Calculated properties

Formula & Symmetry & System & Theory & Result \\
\hline
SnCdAsP & I2$_1$2$_1$2$_1$, No. 24 & C at the As position ($\mathrm{C_{As}}$) & DD-RSH-CAM & transition level above valence band (0/-1) 0.03 eV; transition level below conduction band (0/-1) 0.75 eV \\
alpha-cristobalite germanium oxide & - & (001) face, top layer O, then Ge & r2SCAN & outer atoms move out from slab middle (O) -0.56 Å \\
AlGa$_3$Sb$_4$ & P$\bar{4}$3m, No. 215 & Sb self-interstitial ($\mathrm{Sb_{i}}$) & r2SCAN+rVV10 with HSE06 band edges & emission width at 300 K (hole capture at charge -1) 0.18 eV \\
ZnNi2O4 & I41/a & (101) surface, ending in Ni over Zn & r2SCAN & work function 2.99 eV \\